Simulation summary

Within r2SCAN + one-dimensional multiphonon theory with HSE06 coupling, Mg_Si–H_i in 4H-carborundum (quasi-cubic Si site, spin moment 1 μB in charge state 0 and 0 μB in charge state -1) (remark: near or past the s-wave limit, so it only shows fast capture; such values missed their lab check badly, and real capture can be far faster) is found to have a σp (direct multiphonon, 300 K, q = -1) of 6.8e-14 cm².